gas-phase EI fragmentation CF3CH=CHCF3 + e⁻ → [H]⁺ + CF3CHCCF3 + 2e⁻, parent molecule: (E)-1,1,1,4,4,4-hexafluoro-2-butene
functional: r2SCAN-D4//ωB97X-D3(BJ)
thermodynamic threshold energy at 0 K: 18.27 eV

the reaction CH3CHC(O)CHCCHCHCH* → CH3CHC(O)CHCCHCHC* + H* on Ru(0001)
functional: rev-vdW-DF2
remark: not checked against measurements
energy of reaction with all species adsorbed separately: -0.33 eV

model native oxide of W: a-WO3, 4.1 OH nm⁻², trichloro(cyclopentadienyl)hafnium adsorbed, 1.46 nm² supercell
functional: rev-vdW-DF2//r2SCAN+rVV10
remark: not checked against measurements; one patch of a glass that a learned potential made
molecular ΔE_ads (negative for binding): -1.00 eV

amorphous In-Zn-O with In:Zn = 1:5, O atom (neighbours Zn at 1.95 Å (which has 4 O), Zn at 1.96 Å (4 O), Zn at 1.96 Å (3 O), Zn at 2.08 Å (4 O); 2.51 Å from the defect) at interstitial H (charge 0; as H on metal; nearest metals Zn at 1.7 Å, Zn at 1.7 Å, Zn at 2.4 Å, Zn at 2.7 Å and Zn at 2.8 Å)
functional: r²SCAN
remark: a learned potential made the glass; this form is never the stable one in HSE06
isotropic hyperfine interaction constant of the ¹⁷O nucleus: -18.9 MHz
¹⁷O hyperfine coupling Axx (smallest-magnitude principal value): -6.8 MHz
¹⁷O hyperfine principal value (intermediate in magnitude): -7.0 MHz
largest-magnitude principal value of the ¹⁷O hyperfine tensor: -42.9 MHz

pre-reactive complex for gas-phase ligand exchange between MoOCl3 and AlI3 to form MoOCl2I and AlClI2, calculated as a doublet
functional: PBE0-D3(BJ)//ωB97X-D3(BJ)
remark: not checked against measurements
relative enthalpy at 298 K (vs. separated reactants): -103.3 kJ mol⁻¹

In-Ga-Zn oxide (amorphous, 1:3:6 metal atomic ratio), O atom (bonded to 1 Ga and 3 Zn; 2.92 Å from the defect) at an O vacancy holding two H (charge 0; as two H on metals; the missing O was bonded to 1 Ga and 3 Zn; nearest metals Zn at 2.0 Å, Zn at 2.1 Å, Ga at 2.6 Å, Zn at 2.8 Å and Zn at 3.3 Å)
functional: r²SCAN
remark: such values missed their lab check; a learned potential made the glass
¹⁷O C_Q: 3.68 MHz
EFG asymmetry parameter η: 0.56

O vacancy (V_O) in an MIM stack of amorphous HfO2 with Ru(0001) electrodes, interface #2, 2.3 Å from the electrode's outermost atomic layer, first shell of 3 Hf and 1 Ru, 10.5×10¹³/cm²
functional: PBEsol
remark: one site in one model; the defect moves or rebonds away from this site; includes another atom's leaving its site
Bader electrons gained by the electrode from the defect: 0.82

gaseous Sb(SiH3)2⁻, anion of: bis(silyl)antimony
functional: ωB97M-V//ωB97X-D3(BJ)
spin degeneracy of the electronic ground state: 1

monoclinic (P21/c) Hf0.5Zr0.5O2 with Sn on 6.25% of the cation sites, clamped to the polar phase's (001) plane at -2% biaxial strain, in its own lowest orientation, one quasi-random Hf15Zr15Sn2O64 cell
functional: LDA
remark: not checked against measurements
smallest pseudocubic lattice constant: 4.896 Å
intermediate-length cell edge in the pseudocubic setting: 5.097 Å
largest pseudocubic lattice parameter: 5.310 Å

amorphous Al2O3 surface bearing 7.2 OH groups per nm², reaction Mo(CO)6 → Mo(CO)5* + CO at a full inhibitor layer of bis(dimethylamino)dimethylsilane (bound by SiMe2(NMe2)2 + H* → SiC4H12N* + C2H7N; 1.8 per nm²), lateral cell area 1.11 nm², under 10 Pa of gas
functional: transition-state theory on r2SCAN+rVV10
remark: not checked against measurements; one patch of a glass that a learned potential made; the slab has a lower form; with estimated vibrations
Arrhenius activation energy referenced to the adsorbed state at 250 °C: 1.51 eV
log10(A / s⁻¹) for the reaction from the adsorbed state at 250 °C: 11.6
log10 of the first-order rate constant for reaction of the adsorbed species, in s⁻¹, at 250 °C: -2.9
log10 of the backward rate constant (s⁻¹) at 250 °C: 6.7
log10 of the reaction probability per surface collision at 250 °C: -15.2

RbAu3Ga2 [Pnma], r2SCAN structure, axes b < c < a
functional: r2SCAN with spin–orbit coupling
Sharvin conductance per unit area through the (001) plane: 0.148 ×10¹⁵ S/m²
Sharvin conductance per unit area through the (100) plane: 0.198 ×10¹⁵ S/m²
Sharvin conductance per unit area through the (010) plane: 0.304 ×10¹⁵ S/m²
Sharvin conductance per unit area through the (110) plane: 0.300 ×10¹⁵ S/m²
Sharvin conductance per unit area through the (101) plane: 0.164 ×10¹⁵ S/m²
Sharvin conductance per unit area through the (011) plane: 0.258 ×10¹⁵ S/m²

Cl interstitial in amorphous In-Ga-Zn-O (In:Ga:Zn = 1:1:2), at a site where it rests at charge -1 as a chloride ion, with Cl bonded to In at 2.59 Å, Zn at 2.71 Å, In at 2.90 Å, Fermi level at the conduction band minimum, against ½Cl2
functional: DD-PBE0
remark: a learned potential made the glass; not checked against measurements; one site in one model
defect formation energy, q = -1: -1.69 eV

cleavage of free Ga(CF3)2⁺ into Ga(CF3) and CF3 with the charge remaining on Ga(CF3)
functional: ωB97M-V//ωB97X-D3(BJ)
remark: not checked against measurements
ΔE of dissociation at 0 K: 1.68 eV

F_O defect in a-In-Zn-O (In/Zn = 5/1), at an O site originally bonded to Zn at 2.04 Å, In at 2.27 Å, In at 2.32 Å, In at 2.43 Å, In at 2.53 Å
functional: r²SCAN
remark: a learned potential made the glass; not checked against measurements; one site in one model; in a larger cell the conduction band may take its electrons
(1+/1-) level's depth below the conduction band minimum: -1.31 eV

amorphous InGaZnO4, Zn atom (neighbours O at 1.87 and 1.95 Å; H at 1.96 Å; nearest metal Ga at 2.54 Å; 1.85 Å from the defect) at an O vacancy holding one H (charge 0; as H on metal; the missing O was bonded to 1 Ga and 2 Zn; nearest metals Zn at 1.9 Å, Ga at 1.9 Å, Zn at 2.2 Å, Ga at 2.8 Å and Zn at 2.9 Å)
functional: HSE06 on r2SCAN geometries
remark: a learned potential made the glass; the structure isn't a minimum in HSE06; this form is never the stable one in HSE06
local s spin magnetization inside the PAW sphere: 0.073 electrons
p contribution to the atom's net spin in its projector augmented-wave (PAW) sphere: 0.071 electrons
d-orbital spin population in the atom's PAW sphere: 0.011 electrons

dissociative attachment of a free electron to VBr2 (gas phase, products VBr⁻ and Br)
functional: ωB97M-V//ωB97X-D3(BJ)
remark: not checked against measurements; a ground state's spin is unsure
thermodynamic threshold energy at 0 K: 2.77 eV

amorphous SiO2 surface bearing 4.1 OH groups per nm², bis(ethylcyclopentadienyl)ruthenium adsorbed on a full inhibitor layer of dichlorodimethylsilane (bound by SiMe2Cl2 + H* → SiC2H6Cl* + HCl; 2.8 per nm²), 1.45 nm² supercell
functional: ωB97M-V//r2SCAN+rVV10
remark: not checked against measurements; one patch of a glass that a learned potential made; the slab has a lower form
molecular ΔE_ads (negative for binding): -0.73 eV

adsorbed MoF2 on Mo(110)
functional: RPBE//rev-vdW-DF2
remark: the same calculation in rev-vdW-DF2 missed its lab check
formation energy E_f with respect to solid molybdenum and gaseous HF and H2: -1.42 eV

ordered InAs0.25P0.75 [P-43m, No. 215], Cl interstitial defect, ordered structure, atoms exchanged with the bulk elements
functional: rev-vdW-DF2 with HSE06 band edges
remark: a lower state may be missing; not checked against measurements
midgap formation energy: 0.77 eV
equilibrium charge state for a mid-gap Fermi level: 1 e

otherwise H-covered Ge(110), band of the Ge-H stretch of GeH bonded to three Ge (2 modes per cell) at the reacting site after the step SiH3CH3(g) → SiH2CH3* + H* (at two bonded surface atoms (bare Ge and bare Ge)), 1.4 nm² cell
functional: rev-vdW-DF2
remark: the product may have lower forms
harmonic vibrational frequency (intensity-weighted average): 1945 cm⁻¹

bare Cu(111), tetrakis(tert-butoxo)hafnium adsorbed on a full inhibitor layer of 3-hexyne (bound by hexyne → C6H9* + ½ H2; 2.7 per nm²), 1.48 nm² cell, gas at 10 Pa
functional: transition-state theory on r2SCAN+rVV10
remark: not checked against measurements; the inhibitors move aside, over an unknown barrier; with estimated vibrations
lg θeq for molecular adsorption at 250 °C, with no reactions considered: -7.8

freestanding Hf0.5Zr0.5O2 membrane with (101) faces and 5 cation layers, derived from the tetragonal P42/nmc polymorph, Miller indices referred to a 3.6 × 3.6 × 5.2 Å cell, alternating Hf and Zr planes, 1 O each replaced by 2 Cl per surface per 45 Å² cell
functional: r2SCAN+rVV10
remark: not checked against measurements
tensile surface stress along the 7.16 Å in-plane lattice vector (compression negative): 1.77 N/m
surface stress in the in-plane direction orthogonal to the 7.16 Å edge of the surface cell (positive values tensile): 2.95 N/m
absolute shear surface stress along the 7.16 Å lattice vector: 0.10 N/m

monoclinic HfO2 [P21/c], interstitial H next to interstitial H, charge +1, spin 1/2, about C1 symmetry, nucleus: Hf with 7 O at 2.10 to 2.23 Å and 1 H at 2.37 Å, with the most spin
functional: DD-PBE0 on HSE06 geometries
remark: this charge is never the stable one
∫(ρ↑ − ρ↓) dV over the atom's Voronoi cell: 0.296 electrons

Al3Sc, B step (close-packed, with a triangular microfacet) on the (111) surface, L12 structure, unreconstructed, one layer high, from the vicinal (332) surface with terraces 13.3 Å wide, second lowest-energy edge termination in PBEsol at midway chemical potentials, whose least coordinated atom is Sc with 7 neighbours, with 0.33 more Sc atoms per period than the crystal and its terraces would have
functional: LDA on rescaled PBEsol geometries
remark: such dipoles came out smaller than the few measured ones
dipole moment per step-edge period μ_step (positive for a work function decrease): 0.495 D

monoclinic ZrO2 [P21/c, No. 14], substitutional Si on the Zr site, charge -1, spin 1/2, about C1 symmetry, nucleus: O with 1 Si at 1.69 Å and 2 Zr at 2.15 to 2.16 Å, 1.69 Å from the atom with the most spin
functional: HSE06
isotropic ¹⁷O HFCC: -31.0 MHz
¹⁷O dipolar hyperfine coupling T (A∥ = a_iso + 2T): -8.07 MHz
eQV_zz/h at the ¹⁷O nucleus: 2.42 MHz
EFG asymmetry parameter η: 0.87
∫(ρ↑ − ρ↓) dV over the atom's Voronoi cell: 0.047 electrons
integrated s spin density inside the atomic PAW sphere: 0.004 electrons

Rh [Fm-3m, No. 225], relaxed (111)[11-2] shear, constant hydrostatic P = 8 GPa, stress and strain measured from the pressurized state
functional: PBEsol
τ_true at shear strain γ = 15.7%: 15.1 GPa
τ_true at shear strain γ = 17.5%: 14.9 GPa
τ_true at shear strain γ = 21%: 12.9 GPa

Si(111), with one H on each top Si atom, reaction Si-H* + AlCl3 → Si-AlCl2* + HCl (ligand exchange on a hydrogen-ended surface), 1.15 nm² cell
functional: transition-state theory on rev-vdW-DF2//r2SCAN+rVV10
remark: not checked against measurements
log10 of the reaction rate per free site (s⁻¹) from the gas phase at 1 Torr and 100 °C: -9.1
log10 of the reaction rate per free site (s⁻¹) from the gas phase at 1 Torr and 200 °C: -6.8
log10 of the reaction rate per free site (s⁻¹) from the gas phase at 1 Torr and 300 °C: -5.2
log10 of the reaction rate per free site (s⁻¹) from the gas phase at 1 Torr and 400 °C: -4.1
lg(k/s⁻¹) for passage over the barrier from the adsorbed state at 100 °C: -6.1
lg(k/s⁻¹) for passage over the barrier from the adsorbed state at 200 °C: -2.1

Hf0.5Zr0.5O2:Ti (Pca2₁, Ti on 6.25% of cation sites), Hf15Zr15Ti2O64 SQS (one configuration), (111) film strained biaxially by +3%, collective polarization reversal, anions crossing the cation planes, Pbcm-mediated
functional: r2SCAN+rVV10
remark: not checked against measurements
ferroelectric switching barrier: 176.8 meV per formula unit
ΔE(reversed − initial), same dopant site occupancy: 6.1 meV per formula unit
Ps = ΔP/2 along the c axis: 79.3 μC/cm2
Ps (⊥ film plane): 44.8 μC/cm2

dissociative attachment of a free electron to MoI5 (gas phase, products MoI4⁻ and I)
functional: CCSD(T)//ωB97X-D3(BJ)
remark: not checked against measurements; a large triples correction
thermodynamic threshold energy at 0 K: -2.37 eV

gaseous Ru(CH2CHCH2)2(cod), 10 Pa in 100 Pa of N2, cod: 1,5-cyclooctadiene
functional: unimolecular rate theory on ωB97M-V//PBE0-D3(BJ)
remark: this method missed its lab check on main-group rates; faster routes may be missing; unsure, as CCSD(T) disagrees; a ground state's spin is unsure
log10 of the upper limit to the total single-step unimolecular decomposition rate in s⁻¹ at 100 °C: -10.2
log10 of the upper limit to the total single-step unimolecular decomposition rate in s⁻¹ at 200 °C: -3.5
log10 of the upper limit to the total single-step unimolecular decomposition rate in s⁻¹ at 300 °C: 0.9
log10 of the upper limit to the total single-step unimolecular decomposition rate in s⁻¹ at 400 °C: 3.9
lower-limit temperature for total one-step unimolecular decomposition at 0.01 s⁻¹: 230 °C

cleavage of the Fe(CO)(NO)–CO bond in gas-phase Fe(CO)2(NO)
functional: r2SCAN-D4//ωB97X-D3(BJ)
remark: not checked against measurements
BDE at 0 K: 1.74 eV

adsorbate-free anatase TiO2(101), etch step Br2(g) → Br (on 1 O) + Br (on 1 Ti) (Br2 breaking its Br-Br bond), 1.16 nm² surface cell
functional: r2SCAN+rVV10
change in outward dipole moment per cell from the initial surface to the adsorbed products: -0.13 e Å